Compound  Case  Functional  Remark  BE(Cl 2p3/2) relative to E_vac of the surface prior to adsorption (single-line experimental calibration) [eV]
hydroxylated (001) surface of monoclinic HfO2 with 7.6 bridging OH groups per nm²  Cl atom (in Cl5Si2; bonded to Si, and to Hf of the surface; accepting an H bond from O) of the adsorbed product of the step O-H* + Si2Cl6 → O-Si(SiCl3)Cl2* + HCl (SiCl3 = trichlorosilyl), adsorbed at a surface density of 0.95 × 10¹⁴ per cm²  HSE06 ΔSCF on r2SCAN+rVV10 geometries  its lab check passed, but had no case like this; the product may have lower forms  203.93